one additional B atom incorporated in an amorphous Ti42Si8N50 matrix, in one cell, at the most stable site, with nearby atoms N 1.50, N 1.50, Si 2.10, Ti 2.40, Ti 2.81, Ti 2.96, Ti 2.97 Å away, without zero-point energy by PBEsol on rescaled r²SCAN geometries (remark: not checked against measurements; the glass itself settled at a site, which makes this unsure; a cell of the glass isn't fully settled; a learned potential made the glass) → E_s at the most stable site per atom (α-rhombohedral B reference) -1.19 eV
one additional C atom incorporated in an amorphous Ta4N5 matrix, in one cell, at the most stable site, with nearby atoms Ta 2.11, Ta 2.19, Ta 2.19, Ta 2.27, Ta 2.27 Å away, without zero-point energy by PBEsol on rescaled r²SCAN geometries (remark: not checked against measurements; a most stable site has a host atom moved to another place, and a lower one may have been missed; a learned potential made the glass) → solution energy at the most stable site per atom, relative to diamond -0.29 eV
one additional F atom incorporated in an amorphous Ru80P20 matrix, in one cell, at the most stable site, with nearby atoms Ru 2.06, Ru 2.11, Ru 2.51, Ru 2.61 Å away, without zero-point energy by r2SCAN (remark: not checked against measurements; a learned potential made the glass) → solution energy E_s per dissolved atom at the energetically preferred site, from F2 gas -1.19 eV
an extra F atom in amorphous Ti42Si8N50, in one cell, at the most stable site, with nearby atoms Si 1.69, Ti 2.29, N 2.55 Å away, without zero-point energy by r2SCAN (remark: not checked against measurements; a most stable site has a host atom moved to another place, and a lower one may have been missed; a learned potential made the glass) → solution energy E_s per dissolved atom at the energetically preferred site, from F2 gas -4.86 eV
one additional Br atom incorporated in an amorphous Ru50Ta50 matrix, in one cell, at the most stable site, with nearby atoms Ru 2.43, Ru 2.56, Ta 2.57, Ru 2.58, Ta 2.72, Ta 2.73 Å away, without zero-point energy by RPBE on rescaled r²SCAN geometries (remark: not checked against measurements; a site's energy may be too low, if the glass itself settled; a learned potential made the glass) → solution energy E_s per dissolved atom at the energetically preferred site, from Br2 gas 1.76 eV
an extra O atom in amorphous Cu50Zr50, in one cell, at the most stable site, with nearby atoms Zr 2.18, Zr 2.23, Zr 2.28, Zr 2.34, Zr 2.36, Zr 2.49 Å away, without zero-point energy by r2SCAN (remark: not checked against measurements; a learned potential made the glass) → lowest site solution energy per atom referenced to gaseous O2 in its triplet state -5.88 eV
one additional Cl atom incorporated in an amorphous Ru72B28 matrix, in one cell, at the most stable site, with nearby atoms Ru 2.30, Ru 2.30, Ru 2.32, Ru 2.33, Ru 2.49, Ru 2.85 Å away, without zero-point energy by RPBE on rescaled r²SCAN geometries (remark: not checked against measurements; a most stable site has a host atom moved to another place, and a lower one may have been missed; a learned potential made the glass) → solution energy E_s per dissolved atom at the energetically preferred site, from Cl2 gas 2.44 eV
an extra Cl atom in amorphous Ta75Si25, in one cell, at the most stable site, with nearby atoms Ta 2.35, Ta 2.38, Ta 2.38, Ta 2.40, Ta 2.47, Ta 2.48 Å away, without zero-point energy by RPBE on rescaled r²SCAN geometries (remark: not checked against measurements; the glass itself settled at a site, which makes this unsure; a most stable site has a host atom moved to another place, and a lower one may have been missed; a learned potential made the glass) → solution energy E_s per dissolved atom at the energetically preferred site, from Cl2 gas 1.05 eV
one additional B atom incorporated in an amorphous Ti35Si22N43 matrix, in one cell, at the most stable site, with nearby atoms Si 1.96, Si 1.99, Si 2.01, Si 2.28, Ti 2.45, Ti 2.73, Ti 2.78 Å away, without zero-point energy by RPBE on rescaled r²SCAN geometries (remark: not checked against measurements; a learned potential made the glass) → E_s at the most stable site per atom (α-rhombohedral B reference) -0.39 eV
one additional C atom incorporated in an amorphous Ru72B28 matrix, in one cell, at the most stable site, with nearby atoms Ru 1.96, Ru 2.02, Ru 2.03, Ru 2.06, Ru 2.26, Ru 2.37 Å away, without zero-point energy by PBEsol on rescaled r²SCAN geometries (remark: not checked against measurements; a site's energy may be too low, if the glass itself settled; a most stable site has a host atom moved to another place, and a lower one may have been missed; a learned potential made the glass) → solution energy at the most stable site per atom, relative to diamond -0.01 eV
one additional H atom incorporated in an amorphous W2C matrix, in one cell, at the most stable site, with nearby atoms W 2.04, W 2.05, W 2.12, W 2.12, W 2.18 Å away, without zero-point energy by RPBE on rescaled r²SCAN geometries (remark: not checked against measurements; a learned potential made the glass) → solution energy E_s per dissolved atom at the energetically preferred site, from H2 gas 0.16 eV